Calculated properties

Within WC, orthorhombic NbCu$_{2}$ (space group Immm) is found to have a formation energy of 0.12 eV per atom. Within SCAN+rVV10, tetragonal Hg$_{2}$SeS (space group P$\bar{4}$m2) is found to have a formation energy of -0.18 eV per atom. monoclinic Fe$_{3}$Co$_{6}$Ni$_{2}$Pd$_{4}$ (space group Cm) (Cm-type order, 67% pairs of dissimilar atoms) was studied in PET-OMat-S (machine-learned potential), where its formation energy equals 0.07 eV per atom. tetragonal TaCo$_{3}$Al$_{2}$ (space group P4/mmm) was studied in MACE-MPA-0 (machine-learned potential), where its formation energy equals -0.46 eV per atom. Within PET-OMat-S (machine-learned potential), tetragonal Pb$_{2}$CdSnS$_{4}$ (space group P4mm) is found to have a formation energy of -0.49 eV per atom. Within PBEsol, hexagonal SrAu$_{3}$Ga$_{2}$ (space group P6/mmm) is found to have a formation energy of -0.48 eV per atom. BaLaTi2N5 (space group P4/mmm) was studied in WC (remark: doubtful: it includes the strain energy of another functional's geometry), where its formation energy equals -1.49 eV per atom. Within WC, tetragonal Mg$_{5}$SeTe$_{4}$ (space group I$\bar{4}$) (remark: doubtful: it includes the strain energy of another functional's geometry) is found to have a formation energy of -0.91 eV per atom. monoclinic Au$_{2}$CdTe$_{2}$ (space group P2$_{1}$/m) was studied in PBEsol, where its formation energy equals -0.05 eV per atom. Within TM, rhombohedral MgLa$_{2}$TiO$_{6}$ (space group R$\bar{3}$) is found to have a formation energy of -3.42 eV per atom. Within MACE-MPA-0+D3(BJ) (machine-learned potential), rhombohedral Pb$_{2}$Mg$_{2}$S$_{3}$Se (space group R3m) is found to have a formation energy of -1.02 eV per atom. Within HSE06+D3(BJ), VMo3Se6Te2 (space group P3m1) (remark: doubtful: it includes the strain energy of another functional's geometry) is found to have a formation energy of -0.64 eV per atom. tetragonal Al$_{5}$H$_{9}$ (space group I4mm) was studied in rev-vdW-DF2, where its formation energy equals 0.21 eV per atom. Cu3Ag6In2 (space group C2/m) was studied in r²SCAN+rVV10, where its formation energy equals 0.04 eV per atom. Within optB88-vdW, LaFeCuAl5 (space group Imm2) is found to have a formation energy of -0.40 eV per atom. La2GaAl2Sn (space group P-6m2) was studied in TM, where its formation energy equals -0.65 eV per atom.